First-principles data

With r2SCAN meta-GGA, we obtain for tetragonal Co1 Cu1 Ni6 (space group #123) a magnetization M of 0.7 μB/atom.